Calculated properties

With r2SCAN, we obtain for an H atom (of a hydroxyl; nearest O at 0.979 and 1.93 Å; its O has Zn at 2.00 Å (which has 5 O), In at 2.26 Å (6 O), In at 2.33 Å (6 O)) at an O vacancy holding two H (charge +2; as one H on metal and a hydroxyl; the missing O was bonded to 3 In and 1 Ga; nearest metals Ga at 1.8 Å, In at 2.2 Å, In at 2.5 Å, In at 2.8 Å and In at 3.6 Å) in In-Ga-Zn oxide (amorphous, 10:1:1 metal atomic ratio) (remark: such values missed their lab check, which had only other elements; a learned potential made the glass; includes a lasting rearrangement of the glass) a ²H quadrupole coupling constant C_Q of 0.251 MHz and a ηQ of 0.04.
With LAK on r2SCAN geometries, we obtain for an H atom (neighbours Ga at 1.66 Å (which has 4 O), In at 2.38 Å (5 O); nearest O at 2.56 and 2.57 Å) at an O vacancy holding one H (charge +1; as H on metal; the missing O was bonded to 1 In, 2 Ga and 1 Zn; nearest metals Ga at 2.0 Å, Zn at 2.1 Å, In at 2.3 Å, Ga at 2.4 Å and Ga at 3.4 Å) in amorphous In-Ga-Zn oxide (In:Ga:Zn = 2:3:1) (remark: such values missed their lab check, which had only other elements; a learned potential made the glass; includes a lasting rearrangement of the glass) a ²H quadrupole coupling constant C_Q of 0.063 MHz and a ηQ of 0.13.